According to MS2, Zn2SSe in Cm (remark: doubtful: it includes the strain energy of another functional's geometry) has a formation energy per atom of -0.72 eV/atom.